Computed values

According to the RPA on the bulk modulus (on r2SCAN's orbitals), Ti<sub>5</sub>MoC<sub>2</sub>N<sub>4</sub> [P-3m1] has a RPA bulk modulus of 291 GPa.
According to the RPA on the bulk modulus (on r2SCAN's orbitals), rock-salt NbC [Fm-3m] has a RPA bulk modulus of 311 GPa. Measurements on it find a bulk modulus of 296 GPa.
At the the RPA on the bulk modulus (on r2SCAN's orbitals) level, TiV3C4 [R-3m] shows a RPA bulk modulus of 292 GPa.
According to the RPA on the bulk modulus (on r2SCAN's orbitals), AlTaO4 [I41md] has a RPA bulk modulus of 236 GPa.
According to the RPA on the bulk modulus (on r2SCAN's orbitals), alpha-Al<sub>2</sub>O<sub>3</sub> has a RPA bulk modulus of 258 GPa. As measured, Al2O3 (R-3c) has a bulk modulus of 254 GPa (corundum, adiabatic).
At the the RPA on the bulk modulus (on r2SCAN's orbitals) level, Ta<sub>2</sub>Nb<sub>2</sub>C<sub>3</sub> [C2/m] shows a RPA bulk modulus of 268 GPa.
At the the RPA on the bulk modulus (on r2SCAN's orbitals) level, RuAl<sub>3</sub> [P4<sub>2</sub>/mnm] shows a RPA bulk modulus of 114 GPa.